Simulation summary

β-Si3N4(0001) with 6.0 NH2 and 6.0 NH per nm², gain peak (mostly the scissor of NH2 bonded to Si; the lower in wavenumber of 2 such) in the infrared difference spectrum (after less before, reacting groups only, field normal to the surface, 20 cm-1 line width) of the step N-MoF5* + NH3 → N-MoF4(NH2)* + HF (earlier: MoF6 binds at N-H and loses F as HF; one surface proton had also moved), 1.5 nm² cell | r²SCAN+rVV10 (remark: such values missed their lab check in r2SCAN+rVV10; the product may have lower forms) | harmonic normal-mode frequency: 1531 cm⁻¹
CsCl-type OsSi, r2SCAN lattice parameters and atomic positions | r²SCAN + SOC + Boltzmann transport with a constant mean free path (remark: not checked against measurements) | transverse ordinary magnetoresistance Δρ/ρ_0 (three-axis mean, B × mean free path = 100 T·nm): 2.3 % | transverse ordinary magnetoresistance Δρ/ρ_0 (three-axis mean, B × mean free path = 1000 T·nm): 60 % | relative resistivity change from orbital motion in a longitudinal magnetic field, averaged over three axes at Bℓ = 100 T nm: 1.6 % | relative resistivity change from orbital motion in a longitudinal magnetic field, averaged over three axes at Bℓ = 1000 T nm: 26 %
an extra O atom in amorphous W4N, in one cell, at the highest saddle of the easiest endless path, with nearby atoms W 1.93, W 1.95, W 2.16, W 2.19 Å away, without zero-point energy | PBEsol on rescaled r²SCAN geometries (remark: not checked against measurements; for H in metallic glasses such barriers are mostly above the measured ones; a learned potential made the glass) | activation energy Q_p for permeation from gaseous triplet O2 on a per-atom basis: -0.66 eV | energy barrier to diffusion E_diff: 1.83 eV
Al (Fm-3m), Mn-Mn pair (Mn on Al's site), 108-site supercell, 4.87 Å apart, on lattice sites 4.88 Å apart, sharing 2 host neighbours, antiparallel moments | DFT-r2SCAN | Mn site moment, m(Mn): 3.28 μB
bixbyite In2O3, oxygen monovacancy (V_O), charge +1, spin 1/2, about C1 symmetry, nucleus: In with 5 O at 2.08 to 2.19 Å, with the most spin | DFT-HSE06 (remark: probably depends on the cell's size; the isotropic part lacks core polarization) | ¹¹⁵In HFC tensor principal value closest to zero: 805 MHz | intermediate-magnitude principal value of the ¹¹⁵In hyperfine tensor: 806 MHz | A(¹¹⁵In) principal value (largest in magnitude): 857 MHz
the reaction cyclo[CCH(O)CH2CH2CCHCH2CH2]* → cyclo[CCH(O)CH2CH2CCHCH2CH]* + H* on Rh(111) | rev-vdW-DF2 | transition-state C–H bond length for the bond being broken: 1.53 angstrom | ν_imag of the transition state (magnitude, slab frozen): 843 cm⁻¹ | Bader charge on the adsorbate in the transition state (net): -0.68 e | zero-point energy contribution to the forward activation barrier: -0.12 eV
zinc-blende Si0.5Ge0.5 (F-43m), vacancy–boron complex (V_Si–B_Ge), an ordered alloy, charge -1, spin 1, about C3v symmetry, nucleus: Ge with 3 Si at 2.42 Å, with the most spin, mean of 3 alike | PBEsol on HSE06 geometries (remark: the ground state is unsure) | net spin within the atom's Voronoi cell: 0.244 electrons
adsorbed Al(Me-amd)(CH3)2 on CoAl(110) with Al/Co termination, Me-amd: N,N'-dimethylacetamidinate | optB88-vdW//rev-vdW-DF2 (remark: the same calculation in rev-vdW-DF2 missed its lab check; a bond is so stretched that an adsorbate may be little more than its pieces) | ΔE_ads (negative for stable adsorption): -1.85 eV | E_form using solid Al and CH4, NH3 and H2 gases as references: 2.44 eV
substitutional lanthanum at the Zr site in the 180° polarization domain wall lying on (100) in Pca2_1 ZrO2, with the tetragonal pattern reversed and the polar layers in register, charge -1, defect at (0, 0, 0) of the non-polar parent's cell, one defect per 51 Å² of wall, wall moving with oxygen crossing the cation plane | r²SCAN on r²SCAN+rVV10 geometries (remark: not checked against measurements; uncorrected for its images' field, which can attract the wall) | energy barrier for the domain wall to step through the defect in the easier direction: 0.021 eV | harder-direction activation barrier for a domain-wall step across the defect: 0.276 eV | overall energy barrier for the domain wall to pass the defect, easier direction: 0.438 eV | highest overall energy barrier for domain-wall motion past the defect in the harder direction: 0.500 eV
4-layer stack of BN in Ab Bc Cb Bc stacking, stacking sequence read from the bottom up, capital letters denote anions | r²SCAN+rVV10 (remark: not checked against measurements) | CBM weight on layer 1 from the bottom: 9 % | CBM weight on layer 2 from the bottom: 34 % | CBM weight on layer 3 from the bottom: 44 % | CBM weight on layer 4 from the bottom: 13 %
cubic InP (F-43m), interstitial zinc (Zn_i), using elemental reference phases for the atomic chemical potentials | rev-vdW-DF2 with HSE06 band edges (remark: a lower state may be missing; not checked against measurements) | formation energy with the Fermi level at midgap: 1.39 eV | favored charge state for the Fermi level at the gap center: 2 e
clean Cu(111) surface, reaction HfCp(NMe2)3 → Hf(C5H5)(NMe2)2* + NMe2* (HfCp(NMe2)3 = (cyclopentadienyl)tris(dimethylamido)hafnium) at a full inhibitor layer of CF3COOH (bound by CF3COOH → C2O2F3* + ½ H2; 6.1 per nm²), cell footprint 1.48 nm², gas pressure set to 10 Pa | transition-state theory on optB88-vdW//r²SCAN+rVV10 (remark: not checked against measurements; a lower path may exist; from a constrained structure, not a true saddle; the adsorbed precursor is ionized, so this holds only at about one per cell; the final products' energy is unknown; the inhibitors move aside, over an unknown barrier; with estimated vibrations) | log₁₀ of the net reaction rate per surface site (s⁻¹) at 150 °C, side reactions ignored: -63.0 | log₁₀ of the net reaction rate per surface site (s⁻¹) at 250 °C, side reactions ignored: -51.8 | log₁₀ of the net reaction rate per surface site (s⁻¹) at 350 °C, side reactions ignored: -44.4
quartz (SiO2) (P3221), boron–boron complex (B_Si–B_Si), lowest-energy structure taken separately for each charge | DD-r²SCAN (remark: the pair may not be bound; not checked against measurements) | (−2/−1) double acceptor level above the valence band: 5.87 eV | pressure coefficient of the (-1/-2) transition level relative to the valence band maximum: -22 meV/GPa | rate of change with pressure of E_C − E_T for the (-1/-2) level: 151 meV/GPa
gas-phase ion-pair formation e⁻ + GaH2Me → GaHMe⁺ + H⁻ + e⁻ | B2GP-PLYP-D3(BJ)//ωB97X-D3(BJ) (remark: not checked against measurements) | E_th (thermochemical, 0 K): 9.22 eV
GaN (wurtzite), Y content 41.7% of cation sites, stress-free, single Ga28Y20N48 special quasirandom structure, lowest-barrier path found without constraints for polarization reversal in 48 formula units | DFT (LDA) (remark: not checked against measurements) | ΔE_sw (switching barrier): 46.2 meV per formula unit
reaction H2O + Si(OH)3(OBF(OH)) → BF(OH)2 + Si(OH)4 in aqueous solution, pure water as a continuum only, non-dissociated solutes at 1 mol/L | r²SCAN-D4/SMD//B3LYP-D4 (remark: checked against only a few measurements) | Gibbs free energy change for the reaction at 25 °C: -11.1 kJ/mol
WSi2 (I4/mmm), freestanding 0.68 nm (110) film, 3-atomic-layer slab, ordered N adsorption on the top side at a coverage of 5.6 × 10¹⁴ atoms/cm² | PBEsol on rescaled r²SCAN geometries (remark: not checked against measurements) | E_ads per N atom (vs. ½ N2, negative = exothermic, ZPE excluded): -0.63 eV
clean W(110) surface, HfCl4 adsorbed on a full inhibitor layer of iodoethane (bound by EtI → C2H4* + I* + ½ H2; 2.7 per nm²), in-plane cell area 1.48 nm² | transition-state theory on optB88-vdW//r²SCAN+rVV10 (remark: not checked against measurements; with estimated vibrations) | Arrhenius activation energy E_a,des for desorption of the intact molecule, T = 250 °C: 0.49 eV | log10 of the molecular desorption rate constant in s⁻¹ at 150 °C: 10.6 | log10 of the molecular desorption rate constant in s⁻¹ at 250 °C: 11.7 | log10 of the molecular desorption rate constant in s⁻¹ at 350 °C: 12.5
Cl atom loss from gaseous YCl3(C2H4) to form YCl2(C2H4) | ωB97M-V//ωB97X-D3(BJ) (remark: not checked against measurements) | 0 K bond dissociation energy: 4.85 eV
decomposition of adsorbed Co(CO)2 to adsorbed Co(CO) and adsorbed CO on Co/Si-terminated CoSi2(110) | harmonic transition-state theory on r²SCAN+rVV10//rev-vdW-DF2 (remark: the same calculation in rev-vdW-DF2 missed its lab check on barriers; no saddle was found on the path) | log10 of the forward rate coefficient in s⁻¹ at 200 °C: 11.4 | log10 of the forward rate coefficient in s⁻¹ at 300 °C: 11.8 | log10 of the forward rate coefficient in s⁻¹ at 400 °C: 12.1 | log10 k_b (s⁻¹ per site, unit coverages) at 300 °C: -1.5
gas-phase dissociation SnCl4(py)⁻ → SnCl3(py) + Cl⁻, py: pyridine | ωB97M-V//ωB97X-D3(BJ) (remark: not checked against measurements) | 0 K dissociation energy: 1.86 eV
interstitial H2 molecule in InGaZnO4 (amorphous, low density, 5.24 g/cm³) | HSE06 (relaxed in HSE06) (remark: a learned potential made the glass; not checked against measurements) | site-to-site standard deviation of the lowest barrier for splitting H2 into one metal-bonded hydrogen and a hydroxyl group in a single hop (sites beside voids, charge 0): 0.22 eV | standard deviation of the lowest single-hop H2 migration barrier over void-adjacent sites in charge state 0: 0.55 eV
(11-20) surface of α (corundum, R-3c) Al2O3, with water at a chemical potential of -1.5 eV from a free molecule's energy at 0 K, lowest termination found | r²SCAN+rVV10 (remark: not checked against measurements) | water coverage: 5.6 H2O per nm²
elementary step CH3C(CH2)NH2* + * → CH2C(CH2)NH2* + H* on NiSi2(111) with Si termination | rev-vdW-DF2 | transition-state C–H bond length for the bond being broken: 1.66 angstrom | ν_imag of the transition state (magnitude, slab frozen): 663 cm⁻¹ | Bader charge on the adsorbate in the transition state (net): -0.69 e | zero-point energy contribution to the forward activation barrier: -0.17 eV